DFT results

crystal & symmetry & system & method & remark & result \\
\hline
CuSn2ZnO4 & P4mm & - & LDA & doubtful: it includes the strain energy of another functional's geometry & E_f -1.07 eV atom⁻¹ \\
calcium fluoride (CaF2) & P4/mmm, no. 123 & - & SevenNet-l3i5+D3(BJ) (machine-learned potential) & - & ΔE (vs. Pnma phase) 202.4 meV atom⁻¹ \\
half-Heusler HfNiSi & - & - & HSE06 & - & calculated minimum direct band gap 1.610 eV \\
ordered W0.25Mo0.75N & Fmm2, no. 42 & +0.8% uniaxial strain along [010] & PBEsol & - & electronic DOS in a window of about ±0.2 eV centered on the Fermi energy 0.554 states/eV per atom; strain energy Es 1.052 meV atom⁻¹; σ (uniaxial, tension positive) 4.234 GPa \\
ordered Sn0.2Si0.8C & I-4m2, no. 119 & +5.4% shear strain between [100] and [001] & PBE & - & electron effective mass m* 0.30 mₑ \\
Ba2 Nb1 O6 Zr1 & P4/mmm, no. 123 & - & PBEsol & - & mean atomic volume 14.1 Å³ per atom \\
arsenic trisulfide (As2S3) & - & freestanding sheet, -1% uniaxial strain in its plane, at right angles to a shortest lattice vector & PET-MAD-S 1.6 (machine-learned potential) & - & strain energy Es 0.147 meV atom⁻¹; uniaxial stress (tension positive) -0.098 N/m \\
ordered Hf0.75Zr0.25O2 & Amm2, no. 38 & -1% uniaxial strain along [001] & PBE & - & mean atomic volume 11.2 Å³ per atom \\